Simulation summary

When the cesium yttrium scandium selenide Cs3Y2ScSe6 [#12] is calculated with r²SCAN+rVV10, the m*_DOS (electrons) is 1.3 m_e, the effective DOS N_c (T = 300 K) is 3.7e+19 per cm³, the energy difference between the first and second conduction bands is 0.37 eV, the valence-band hole effective mass is 0.76 m_e, the valence-band density-of-states effective mass is 1.4 m_e and the effective density of states at the valence band edge at 300 K is 4.3e+19 per cm³.
We ran r²SCAN+rVV10 on NbBrCl3 [C2/m] and found that its m*_DOS (electrons) is 2.7 m_e, its effective DOS N_c (T = 300 K) is 1.1e+20 per cm³, its energy difference between the first and second conduction bands is 0.30 eV, its valence-band hole effective mass is 27 m_e, its valence-band density-of-states effective mass is 21 m_e and its effective density of states at the valence band edge at 300 K is 2.3e+21 per cm³.
When the manganese iridium sulfide Mn2IrS4 [#91] is calculated with DFT-r2SCAN, the m*_DOS (electrons) is 2.3 m_e, the effective DOS N_c (T = 300 K) is 8.9e+19 per cm³, the separation between the lowest conduction band and the next one of the same spin is 0.00 eV, the valence-band hole effective mass is 5.2 m_e, the valence-band density-of-states effective mass is 8.2 m_e and the effective density of states at the valence band edge at 300 K is 5.9e+20 per cm³.
When lithium strontium phosphate [#169] is calculated with DFT-r2SCAN, the m*_DOS (electrons) is 0.57 m_e, the effective DOS N_c (T = 300 K) is 1.1e+19 per cm³, the energy difference between the first and second conduction bands is 0.02 eV, the valence-band hole effective mass is 28 m_e, the valence-band density-of-states effective mass is 24 m_e and the effective density of states at the valence band edge at 300 K is 3e+21 per cm³.
When GaLi3SiO5 [#33] is calculated with DFT-r2SCAN, the m*_DOS (electrons) is 0.58 m_e, the effective DOS N_c (T = 300 K) is 1.1e+19 per cm³, the energy difference between the first and second conduction bands is 0.21 eV, the valence-band hole effective mass is 8.6 m_e, the valence-band density-of-states effective mass is 16 m_e and the effective density of states at the valence band edge at 300 K is 1.5e+21 per cm³.
When La3NpO6Cl3 [P63/m] is calculated with DFT-r2SCAN, the m*_DOS (electrons) is 4.4 m_e, the effective DOS N_c (T = 300 K) is 2.3e+20 per cm³, the separation between the lowest conduction band and the next one of the same spin is 0.21 eV, the valence-band hole effective mass is 9.1 m_e, the valence-band density-of-states effective mass is 8.2 m_e and the effective density of states at the valence band edge at 300 K is 5.9e+20 per cm³.
We ran DFT-r2SCAN on LiSiB6 [#64] and found that its m*_DOS (electrons) is 0.93 m_e, its effective DOS N_c (T = 300 K) is 2.2e+19 per cm³, its energy difference between the first and second conduction bands is 0.96 eV, its valence-band hole effective mass is 1.4 m_e, its valence-band density-of-states effective mass is 3.0 m_e and its effective density of states at the valence band edge at 300 K is 1.3e+20 per cm³.
We ran DFT-r2SCAN on lutetium orthovanadate [#63] and found that its m*_DOS (electrons) is 1.5 m_e, its effective DOS N_c (T = 300 K) is 4.5e+19 per cm³, its energy difference between the first and second conduction bands is 0.28 eV, its valence-band hole effective mass is 2.0 m_e, its valence-band density-of-states effective mass is 4.7 m_e and its effective density of states at the valence band edge at 300 K is 2.6e+20 per cm³.
When C4H14F2N2O10P2U2 [#2] is calculated with r²SCAN+rVV10, the m*_DOS (electrons) is 30 m_e, the effective DOS N_c (T = 300 K) is 4.2e+21 per cm³, the energy difference between the first and second conduction bands is 0.08 eV, the valence-band hole effective mass is 12 m_e, the in-plane hole effective mass is 9.1 m_e and the valence-band density-of-states effective mass is 12 m_e.
We ran r²SCAN+rVV10 on C5H5NIBr [#2] and found that its m*_DOS (electrons) is 4.1 m_e, its effective DOS N_c (T = 300 K) is 2e+20 per cm³, its energy difference between the first and second conduction bands is 0.10 eV, its valence-band hole effective mass is 8.6 m_e, its valence-band density-of-states effective mass is 11 m_e and its effective density of states at the valence band edge at 300 K is 9.7e+20 per cm³.
We ran r²SCAN+U on the lithium cadmium uranium chloride Li2CdUCl8 [#10] and found that its m*_DOS (electrons) is 8.6 m_e, its effective DOS N_c (T = 300 K) is 6.3e+20 per cm³, its separation between the lowest conduction band and the next one of the same spin is 0.00 eV, its separation between the spin-up and spin-down conduction band minima is 0.91 eV, its valence-band hole effective mass is 23 m_e and its valence-band density-of-states effective mass is 8.9 m_e.
We ran DFT-r2SCAN on FrIF6 [#148] and found that its m*_DOS (electrons) is 6.5 m_e, its effective DOS N_c (T = 300 K) is 4.1e+20 per cm³, its energy difference between the first and second conduction bands is 0.10 eV, its valence-band hole effective mass is 12 m_e, its valence-band density-of-states effective mass is 17 m_e and its effective density of states at the valence band edge at 300 K is 1.8e+21 per cm³.